| formula | space group | system | theory | work function φ [eV] |
|---|---|---|---|---|
| InSb2Te4(0001) surface | R-3m, rhombohedral | - | r2SCAN+rVV10 | 4.66 |
| Mo5Mn(201) surface | P4/mmm, tetragonal | - | r²SCAN | 3.80 |
| Zr6C3O2(10-1) surface | C2/m, monoclinic | - | r²SCAN | 2.88 |
| Fe6BC | Pmc21 | (110) surface | r²SCAN | 4.11 |
| Ta5N6 | P63/mcm | (0001) surface | GGA-PBEsol | 3.68 |
| Hf2SnN MAX phase(10-11) surface | P63/mmc, hexagonal | - | r²SCAN | 3.71 |
| SbTe2 | P-3m1 | (0001) surface | r2SCAN+rVV10 | 5.21 |
| HgSn2As2(01-12) surface | R-3m, rhombohedral | - | r2SCAN+rVV10 | 4.55 |